Calculated properties

| compound | symmetry | theory | bulk modulus [GPa] |
|---|---|---|---|
| Ta2WAu | P4/nmm | r²SCAN | 234 |